DFT results

- Mg5Au4Ge (No. 123), neutral vacant Mg site, Mg-rich regime: DFT-r2SCAN formation energy 1.02 eV
- Ni2VO2(BO3) (No. 18), neutral vacant O site, O-rich regime: r2SCAN+U formation energy 4.99 eV
- beta-lithium vanadyl arsenate, neutral vacant O site, O-rich regime: r2SCAN+U formation energy 2.79 eV
- Mn2FeWO6 (No. 146), neutral vacant O site, O-rich regime: DFT-r2SCAN formation energy 5.09 eV
- MnIrO4 (I41md), neutral O vacancy, O-rich: DFT-r2SCAN formation energy 3.33 eV
- ScInSe2 (No. 166), neutral vacant In site, In-rich regime: DFT-r2SCAN formation energy -0.45 eV
- mercury(II) fluoride (HgF2) (No. 225), neutral vacant F site, F-rich regime: r2SCAN+rVV10 formation energy 2.03 eV
- NaCa4B3N6 (Im-3m), neutral N vacancy, N-rich: DFT-r2SCAN formation energy 3.54 eV
- CsDyCdSe3 (No. 63), neutral vacant Se site, Se-rich regime: DFT-HSE06 formation energy 2.75 eV
- ZrTi2N4 (Cmcm), neutral Zr vacancy, Zr-rich: DFT-r2SCAN formation energy 7.08 eV
- bilayer calcium ruthenate (Ca3Ru2O7) (No. 36), neutral vacant O site, O-rich regime: DFT-r2SCAN formation energy 3.94 eV
- CsSnSbTe3 (No. 156), neutral vacant Te site, Te-rich regime: r2SCAN+rVV10 formation energy 1.89 eV
- Sr3Pt2Ga (No. 62), neutral vacant Ga site, Ga-rich regime: DFT-r2SCAN formation energy 1.31 eV
- KLaPdO3 (No. 71), neutral vacant O site, O-rich regime: DFT-r2SCAN formation energy 2.27 eV
- L21 ScPd2Ga, neutral vacant Pd site, Pd-rich regime: DFT-r2SCAN formation energy 1.06 eV
- ZrSn2O6 (No. 162), neutral vacant Zr site, Zr-rich regime: DFT-r2SCAN formation energy 17.89 eV
- CuGeAsSe (R3m), neutral Cu vacancy, Cu-rich: DFT-r2SCAN formation energy 0.36 eV
- Mg2VN3 (No. 9), neutral vacant N site, N-rich regime: DFT-r2SCAN formation energy 2.40 eV
- double perovskite LiLa2RuO6, neutral vacant O site, O-rich regime: DFT-PBEsol formation energy 3.76 eV
- CaNi2Si (P63/mmc), neutral Ni vacancy, Ni-rich: DFT (LDA) formation energy 1.07 eV
- CuCd2GaS4 (I-4), neutral S vacancy, S-rich: DFT-r2SCAN formation energy 2.92 eV
- BaRhSn (P4/nmm), neutral Sn vacancy, Sn-rich: DFT-r2SCAN formation energy 1.94 eV
- HfSnO4 (P2/c), neutral O vacancy, O-rich: DFT-r2SCAN formation energy 4.82 eV
- Sc2AsSe (R-3m), neutral Se vacancy, Se-rich: DFT-r2SCAN formation energy 4.30 eV
- Magnéli phase V5O9 (P-1), neutral O vacancy, O-rich: DFT-r2SCAN formation energy 4.17 eV
- Mg3HgTe4 (No. 121), neutral vacant Mg site, Mg-rich regime: r2SCAN+rVV10 formation energy 3.79 eV
- calcium magnesium nitride (CaMg2N2) (No. 164), neutral vacant Mg site, Mg-rich regime: DFT-r2SCAN formation energy 4.28 eV
- LaAgSb2 (No. 129), neutral vacant La site, La-rich regime: DFT-r2SCAN formation energy 5.26 eV
- LaBiO3 (R3c), neutral O vacancy, O-rich: DFT-r2SCAN formation energy 4.30 eV
- NaZr4S8 (No. 166), neutral vacant S site, S-rich regime: DFT-r2SCAN formation energy 3.52 eV
- V5Al2C3 (No. 166), neutral vacant C site, C-rich regime: DFT-r2SCAN formation energy 1.28 eV
- Cu2ZnSiTeSe3 (No. 8), neutral vacant Zn site, Zn-rich regime: DFT-r2SCAN formation energy 1.13 eV